[HSE06 on r2SCAN geometries] amorphous Ga-Zn oxide (Ga:Zn = 2:1), O atom (bonded to 3 Ga; 3.38 Å from the defect) at an O vacancy with two H 3.4 and 5.8 Å away (charge +2; as one H on metal and a hydroxyl; the missing O was bonded to 2 Ga and 1 Zn; the metals nearest to the vacant site are Ga at 1.7 Å, Ga at 2.0 Å, Zn at 2.2 Å, Ga at 3.3 Å and Zn at 3.4 Å) (remark: such values missed their lab check; a learned potential made the glass; includes a lasting rearrangement of the glass): ¹⁷O quadrupole coupling constant (C_Q) = 5.95 MHz
[binary-encounter-Bethe (BEB) theory on G0W0 levels//ωB97X-D3(BJ)] gaseous AlBr3(NHMe2), name: tribromo(dimethylamine)aluminium (remark: not checked against measurements): electron energy E_max at peak ionization cross section = 64 eV
[optB86b-vdW] multilayer WSe2 with 6 layers ordered AbA, BcB, CaC, AbA, BcB, CaC from the bottom up, site letters run upward through the stack, cations lowercase and anions uppercase (remark: not checked against measurements; sensitive to the choice of valence shells): interlayer binding energy per van der Waals gap = 24.85 meV/Å^2
[HSE06 ΔSCF on r2SCAN+rVV10 geometries] hydroxylated (-111) surface of monoclinic ZrO2 with 4.5 bridging OH groups per nm², Mg atom (bonded to 5 C, and to 2 O of the surface) of intact adsorbed MgCp2, adsorption density 0.75 nm⁻² (remark: not checked against measurements; partly dissociated, with a bond stretched by over 18%; a bond of the surface opens): core-level Mg 2p3/2 binding-energy shift relative to Mg bonded to 10 C in gaseous MgCp2 = -1.75 eV
[BEEF-vdW on rev-vdW-DF2 geometries] bare rutile GeO2(110), ordered monolayer of the amine C10H6F17N (R-NH2 → RNH2*, R = 1H,1H,2H,2H-perfluorodecyl), Γ = 2.8 molecules nm⁻², 1/cell (remark: this kind of calculation missed its lab check; sensitive to the slab's thickness; such changes were mostly too negative): coating-induced work function change Δφ from the vacuum level shift under flat-band conditions = -1.37 eV
[RPBE] NbAl3 in I4/mmm, D022 structure, in tension along [111], other stresses relaxed: true tensile stress at 1% strain = 2.33 GPa, true tensile stress at 2.5% strain = 5.52 GPa, true tensile stress at 5% strain = 10.1 GPa, true tensile stress at 7.5% strain = 13.9 GPa, true tensile stress at 10% strain = 16.8 GPa, true tensile stress at 12.5% strain = 18.6 GPa
[LAK on r2SCAN geometries] amorphous GaZnO_x (Ga/Zn = 5/1), Ga atom (bonded to 5 O; 2.71 Å from the defect) at interstitial H (charge -1; as a hydroxyl; nearest metals Ga at 2.4 Å, Ga at 2.6 Å, Zn at 2.6 Å, Ga at 2.7 Å and Zn at 2.9 Å) (remark: such values missed their lab check; a learned potential made the glass; metals trap two of the electrons; includes a lasting rearrangement of the glass): gallium-71 quadrupolar coupling C_Q = -25.8 MHz
[ωB97M-V//r2SCAN+rVV10] Ge(001)-(2×1):H, reaction GeCl2(g) + H* → GeHCl2* (insertion in a surface bond) at a surface Sn atom next to Ge, surface cell area 2.56 nm² (remark: not checked against measurements): barrier height referenced to the adsorbed state = 1.17 eV, ΔE‡ measured from the infinitely separated reactants = 0.45 eV, reverse barrier height Eb,rev = 1.65 eV, energetic span of the reaction path (largest rise from any state to a later one) = 1.17 eV